InSc$_4$N$_5$ [I4/m, no. 87] by MACE-MPA-0 (machine-learned potential) => cell volume per atom 11.7 Å³ per atom
Ni$_3$Hf [R$\bar{3}$m, no. 166] by r²SCAN => cell volume per atom 12.6 Å³ per atom